DFT results

Formula, Space group, System, Functional, Computed smallest direct gap [eV]
trigonal Cd1 Hg1 Te2, P3m1, at 2 GPa, hybrid DFT (HSE06), 0.500
monoclinic Pt1 S2 Se2 Ti1, P2/m, -, hybrid DFT (HSE06), 0.799
Li4AlGa3O8, P1, +1.2% biaxial strain in the (001) plane, HSE06@PBE, 5.413
tetragonal H1 Lu1 S1, P4/nmm, on the lattice of LaSH, hybrid DFT (HSE06), 2.024